First-principles data

Formula, Case, Method, Remark, Result
a-Ga-Zn-O (cation ratio Ga:Zn = 1:1), "O atom (bonded to 2 Ga and 1 Zn; 2.49 Å from the defect) at an O vacancy holding one H (charge -1; as H on metal; the missing O was bonded to 2 Ga and 1 Zn; nearest metals Zn at 1.7 Å, Ga at 1.9 Å, Zn at 2.5 Å, Zn at 3.0 Å and Ga at 3.1 Å)", HSE06 on r²SCAN geometries, such values missed their lab check; a learned potential made the glass; metals trap two of the electrons; includes a lasting rearrangement of the glass, nuclear quadrupole coupling constant C_Q of ¹⁷O 4.73 MHz
a-In-Ga-O (cation ratio In:Ga = 3:1), "O atom (bonded to 2 In and 1 Ga; 2.88 Å from the defect) at interstitial H (charge +1; as a hydroxyl; nearest metals In at 2.5 Å, In at 2.7 Å, In at 2.9 Å, In at 3.0 Å and In at 3.1 Å)", HSE06 on r²SCAN geometries, such values missed their lab check; a learned potential made the glass, nuclear quadrupole coupling constant C_Q of ¹⁷O 6.05 MHz
a-In-Zn-O (cation ratio In:Zn = 5:1), "O atom (bonded to 4 In; 2.48 Å from the defect) at an O vacancy (charge +2; the missing O was bonded to 3 In; nearest metals In at 1.9 Å, In at 2.0 Å, In at 2.2 Å, In at 3.7 Å and In at 3.9 Å)", DFT-r2SCAN, such values missed their lab check; a learned potential made the glass, nuclear quadrupole coupling constant C_Q of ¹⁷O 2.52 MHz; η_Q 0.76
amorphous In-Ga-Zn-O (In:Ga:Zn = 5:1:6), "O atom (bonded to 4 In; 3.09 Å from the defect) at an O vacancy holding one H (charge +1; as H on metal; the missing O was bonded to 3 In; nearest metals In at 2.1 Å, In at 2.3 Å, In at 2.5 Å, Zn at 3.4 Å and In at 3.5 Å)", DFT-r2SCAN, such values missed their lab check; a learned potential made the glass, nuclear quadrupole coupling constant C_Q of ¹⁷O 3.04 MHz; η_Q 0.71
a-In-Ga-O (cation ratio In:Ga = 1:5), "O atom (bonded to 1 In and 2 Ga at 1.82 to 2.38 Å), no defects, quench #4", LAK on r²SCAN geometries, such values missed their lab check; a learned potential made the glass, nuclear quadrupole coupling constant C_Q of ¹⁷O -4.55 MHz
a-In-Ga-O (cation ratio In:Ga = 1:1), "O atom (bonded to 2 In and 2 Ga; to 1 In and 2 Ga without the defect; 3.43 Å from the defect) at interstitial H (charge -1; as a hydroxyl; nearest metals Ga at 2.3 Å, Ga at 2.6 Å, In at 2.6 Å, In at 2.9 Å and Ga at 3.1 Å)", HSE06 on r²SCAN geometries, "such values missed their lab check; a learned potential made the glass; metals trap two of the electrons, and in HSE06 such forms are almost never as stable as charge +1; includes a lasting rearrangement of the glass; the sign means little, as η is near 1", nuclear quadrupole coupling constant C_Q of ¹⁷O -4.29 MHz
amorphous In-Ga-Zn-O (In:Ga:Zn = 2:1:1), "O atom (bonded to 2 Ga and 1 Zn; to 2 Ga and 2 Zn without the defect; 2.45 Å from the defect) at an O vacancy holding two H (charge +2; as one H on metal and a hydroxyl; the missing O was bonded to 1 In, 2 Ga and 1 Zn; nearest metals Ga at 1.7 Å, Zn at 2.0 Å, In at 2.2 Å, Ga at 2.9 Å and In at 3.8 Å)", HSE06 on r²SCAN geometries, such values missed their lab check; a learned potential made the glass, nuclear quadrupole coupling constant C_Q of ¹⁷O 5.05 MHz
amorphous In-Zn oxide (In:Zn = 1:1), "O atom (bonded to 3 In; 2.43 Å from the defect) at an O vacancy (charge +2; the missing O was bonded to 4 In; nearest metals In at 2.6 Å, In at 2.7 Å, In at 2.7 Å, In at 2.8 Å and Zn at 3.4 Å)", DFT-r2SCAN, "such values missed their lab check; a learned potential made the glass; includes a lasting rearrangement of the glass; the sign means little, as η is near 1", nuclear quadrupole coupling constant C_Q of ¹⁷O 5.50 MHz; η_Q 0.98
a-In-Zn-O (cation ratio In:Zn = 2:1), "O atom (bonded to 4 In at 2.15 to 2.28 Å), no defects, quench #4", r²SCAN with semicore states, such values missed their lab check; a learned potential made the glass, nuclear quadrupole coupling constant C_Q of ¹⁷O 1.67 MHz
amorphous In-Ga-Zn-O (In:Ga:Zn = 10:1:1), "O atom (bonded to 3 In and 1 Ga; 3.50 Å from the defect) at an O vacancy holding two H (charge 0; as two H on metals; the missing O was bonded to 2 Ga and 1 Zn; nearest metals Ga at 1.6 Å, Ga at 2.1 Å, Zn at 2.1 Å, Ga at 3.2 Å and In at 3.5 Å)", HSE06 on r²SCAN geometries, such values missed their lab check; a learned potential made the glass; includes a lasting rearrangement of the glass, nuclear quadrupole coupling constant C_Q of ¹⁷O -2.78 MHz
amorphous In-Ga-Zn-O (In:Ga:Zn = 2:3:1), "O atom (bonded to 1 In and 2 Ga; 3.88 Å from the defect) at an O vacancy (charge +2; the missing O was bonded to 4 In; nearest metals In at 2.0 Å, In at 2.3 Å, In at 2.3 Å, In at 2.4 Å and Ga at 3.8 Å)", HSE06 on r²SCAN geometries, such values missed their lab check; a learned potential made the glass; includes a lasting rearrangement of the glass, nuclear quadrupole coupling constant C_Q of ¹⁷O 5.66 MHz
amorphous form of Ga₂O₃, "O atom (bonded to 3 Ga; 3.25 Å from the defect) at interstitial H (charge +1; as a hydroxyl; nearest metals Ga at 2.3 Å, Ga at 2.4 Å, Ga at 2.4 Å, Ga at 2.5 Å and Ga at 2.9 Å)", LAK on r²SCAN geometries, such values missed their lab check; a learned potential made the glass, nuclear quadrupole coupling constant C_Q of ¹⁷O 4.44 MHz